The reaction Ru(PhEt)(Et-chd) → Ru(PhEt)* + Et-chd (Ru(PhEt)(Et-chd) = (1-ethyl-1,4-cyclohexadiene)(ethylbenzene)ruthenium) on bare amorphous HfO2 (1.19 nm² cell, gas at 10 Pa) was studied in transition-state theory on r²SCAN+rVV10 (remark: one patch of a glass that a learned potential made), where its −kB d ln k_des/d(1/T) of the gaseous product at 250 °C equals 0.83 eV, its log₁₀ of the Arrhenius prefactor for desorption of the gaseous reaction product, in s⁻¹, at 250 °C equals 16.8 and its log10 k_des (k_des in s⁻¹) for the gaseous product at 250 °C equals 8.8. Within transition-state theory on r²SCAN+rVV10, the reaction C5H10F3OSi* + H* → C5H11F3OSi at a full inhibitor layer of (dimethylamino)dimethyl(3,3,3-trifluoropropyl)silane (bound by SiMe2(C2H4CF3)(NMe2) + H* → SiC5H10F3* + C2H7N; 2.1 per nm²) on a-SiO2 with an OH site density of 4.1 sites/nm² (cell footprint 1.45 nm²) (remark: this method missed its lab check on layers' densities and losses; one patch of a glass that a learned potential made; the reference surface relaxed to a lower form; the slab has a lower form) is found to have a −kB d ln k_des/d(1/T) of the gaseous product at 250 °C of 0.77 eV, a log₁₀ of the Arrhenius prefactor for desorption of the gaseous reaction product, in s⁻¹, at 250 °C of 17.9 and a log10 k_des (k_des in s⁻¹) for the gaseous product at 250 °C of 10.4.